Simulation summary

Ba₂AgO₂Cl₂ (I4/mmm, #139) was studied in r2SCAN+rVV10, where its elongation of the equilibrium shape equals 1, its flatness of the equilibrium shape equals 2.31, its share of the equilibrium shape on its main form of face equals 52 %, its mean surface energy of the equilibrium shape equals 0.54 J/m², its formation energy of a 5 nm particle equals -2.209 eV per atom and its sphericity of the equilibrium shape equals 0.82. Within r2SCAN meta-GGA, Bi₁₇ScIn₆O₃₆(101) surface (P1, #1) is found to have a surface energy of 0.42 J/m². Within r2SCAN+rVV10, CaPtGa3 (I4mm) is found to have a magnetic moment of 0.00 μB per atom. HgCdAsBr (Pmma, #51) was studied in r2SCAN+rVV10, where its magnetic moment equals 0.00 μB per atom.